DFT results

1. monoclinic hafnia in P21/c, No. 14, substitutional manganese on the hafnium site, charge +2, spin 5/2, about C1 symmetry, nucleus: O with 1 Mn at 2.05 Å and 2 Hf at 2.29 to 2.39 Å, 2.05 Å from the atom with the most spin: PBEsol on HSE06 geometries ¹⁷O Fermi contact term -4.78 MHz, ¹⁷O anisotropic hfi parameter (A∥ − a)/2 -13.8 MHz, electric quadrupole interaction constant eQV_zz/h of O-17 -4.56 MHz, local spin population from Voronoi analysis 0.596 electrons
2. InGaZnO4 in P2/m, interstitial N, Ga and Zn ordered in rows, charge +1, spin 1, about Cs symmetry, nucleus: O with 1 Ga at 1.93 Å and 3 In at 2.19 to 2.23 Å, 2.66 Å from the atom with the most spin: HSE06 hybrid DFT (remark: this charge is never the stable one) ¹⁷O Fermi contact term -5.92 MHz, ¹⁷O anisotropic hfi parameter (A∥ − a)/2 1.67 MHz, electric quadrupole interaction constant eQV_zz/h of O-17 1.07 MHz, EFG asymmetry parameter η 0.35, local spin population from Voronoi analysis 0.035 electrons, PAW-sphere s spin population of the atom 0.002 electrons
3. alpha-aluminum oxide in R-3c, No. 167, nitrogen-carbon pair (N_O–C_Al), charge -1, spin 1/2, about C1 symmetry, nucleus: O with 1 C at 1.44 Å and 3 Al at 1.95 to 2.12 Å, 1.44 Å from the atom with the most spin: r²SCAN on HSE06 geometries (remark: this charge is never the stable one; in a test radical the isotropic part was over 25% off the all-electron value) ¹⁷O Fermi contact term -22.7 MHz, ¹⁷O anisotropic hfi parameter (A∥ − a)/2 -10.5 MHz
4. alpha-quartz SiO2 in P3221, Zr on Si's site, charge -1, spin 1/2, about C2 symmetry, nucleus: O with 1 Si at 1.58 Å and 1 Zr at 2.00 Å, 2.0 Å from the atom with the most spin, mean of 2 alike: HSE06 hybrid DFT (remark: a lower, rearranged state exists) ¹⁷O Fermi contact term -1.90 MHz, ¹⁷O anisotropic hfi parameter (A∥ − a)/2 -4.13 MHz, electric quadrupole interaction constant eQV_zz/h of O-17 -2.48 MHz, EFG asymmetry parameter η 0.49, local spin population from Voronoi analysis 0.052 electrons, p-orbital spin population in the atom's PAW sphere 0.013 electrons
5. magnesium oxide, substitutional phosphorus on the oxygen site, charge +2, spin 1/2, about C2 symmetry, nucleus: O with 6 Mg at 2.08 to 2.14 Å, 3.22 Å from the atom with the most spin, mean of 2 alike: r²SCAN on HSE06 geometries (remark: this charge is never the stable one; in a test radical the isotropic part was over 25% off the all-electron value) ¹⁷O Fermi contact term -6.78 MHz, ¹⁷O anisotropic hfi parameter (A∥ − a)/2 -3.52 MHz
6. zinc oxide, substitutional manganese on the zinc site, charge +2, spin 3/2, about Cs symmetry, nucleus: O with 1 Mn at 1.77 Å and 3 Zn at 2.13 to 2.14 Å, 1.77 Å from the atom with the most spin: DD-PBE0 on HSE06 geometries ¹⁷O Fermi contact term -1.94 MHz, ¹⁷O anisotropic hfi parameter (A∥ − a)/2 7.22 MHz, electric quadrupole interaction constant eQV_zz/h of O-17 -4.99 MHz, local spin population from Voronoi analysis -0.003 electrons
7. monoclinic zirconium dioxide, substitutional aluminum on the zirconium site, charge +1, spin 1, about C1 symmetry, nucleus: O with 1 Al at 2.10 Å and 2 Zr at 2.28 to 2.41 Å, with the most spin: DD-PBE0 on HSE06 geometries (remark: a lower, rearranged state exists) ¹⁷O Fermi contact term -24.6 MHz, ¹⁷O anisotropic hfi parameter (A∥ − a)/2 -62.3 MHz, electric quadrupole interaction constant eQV_zz/h of O-17 -13.9 MHz, local spin population from Voronoi analysis 0.900 electrons
8. HZO in Pc, No. 7, oxygen interstitial, polar orthorhombic phase, Hf and Zr in alternate (001) planes, charge +1, spin 1/2, about C1 symmetry, nucleus: O with 2 Zr at 2.13 to 2.32 Å and 2 Hf at 2.15 to 2.23 Å, 2.57 Å from the atom with the most spin: r²SCAN on HSE06 geometries (remark: this charge is never the stable one; in a test radical the isotropic part was over 25% off the all-electron value) ¹⁷O Fermi contact term -4.36 MHz, ¹⁷O anisotropic hfi parameter (A∥ − a)/2 -3.29 MHz
9. β-Ga2O3 in C2/m, Zn on Ga's site, charge +1, spin 1, on the Ga site with 4 O at a mean 1.84 Å, about Cs symmetry, nucleus: O with 2 Ga at 1.91 to 2.04 Å and 1 Zn at 2.01 Å, with the most spin, mean of 2 alike: HSE06 hybrid DFT ¹⁷O Fermi contact term -35.2 MHz, ¹⁷O anisotropic hfi parameter (A∥ − a)/2 -55.5 MHz, electric quadrupole interaction constant eQV_zz/h of O-17 -9.56 MHz, EFG asymmetry parameter η 0.31, local spin population from Voronoi analysis 0.710 electrons, PAW-sphere s spin population of the atom 0.014 electrons